Calculated properties

| crystal | case | theory | remark | 0 K thermochemical threshold energy [eV] |
|---|---|---|---|---|
| gas-phase dissociative ionization e⁻ + GaMe3(CO) → GaMe3 + CO⁺ + 2 e⁻ | - | CCSD(T)//ωB97X-D3(BJ) | not checked against measurements | 14.16 |
| Cl⁺ fragment ion production via e⁻ + ZrClBr3 → ZrBr3 + Cl⁺ + 2e⁻ in the gas phase | - | CCSD(T)//ωB97X-D3(BJ) | not checked against measurements | 17.77 |
| formation of the NbOF⁺/O⁻ ion pair in electron collisions with free NbO2F molecules | - | B2GP-PLYP-D3(BJ)//ωB97X-D3(BJ) | not checked against measurements | 13.50 |
| reaction CoCl(OH)(g) + e⁻ → Co(OH)⁻(g) + Cl(g) | - | ωB97M-V//ωB97X-D3(BJ) | not checked against measurements | 3.36 |
| gas-phase ion-pair formation e⁻ + ZnMe(NC4H8) → Zn(NC4H8)⁺ + CH3⁻ + e⁻ | ligand: pyrrolidino | r2SCAN-D4//ωB97X-D3(BJ) | not checked against measurements | 10.02 |
| the gas-phase dissociative electron attachment e⁻ + WF3Cl → WF2Cl + F⁻ | - | B2GP-PLYP-D3(BJ)//ωB97X-D3(BJ) | not checked against measurements; a ground state's spin is unsure | 1.83 |
| the gas-phase dissociative ionization e⁻ + TaCl2Br2 → TaClBr2⁺ + Cl + 2 e⁻ | - | ωB97M-V//ωB97X-D3(BJ) | not checked against measurements | 11.85 |
| WSF⁺ formation from gas-phase WSF2 (e⁻ + WSF2 → WSF⁺ + F + 2e⁻) | - | PBE0-D3(BJ)//ωB97X-D3(BJ) | not checked against measurements | 14.33 |